- orthorhombic Ba4 Hf4 O13 [#71]: r²SCAN hole self-trapping energy 0.57 eV, self-trapped hole (STH) level above Ev 1.55 eV, energy level above the VBM of a hole self-trapped on O 1.55 eV
- Ga(NH2)F2 [Cc]: HSE06 calculated electronic band gap 6.01 eV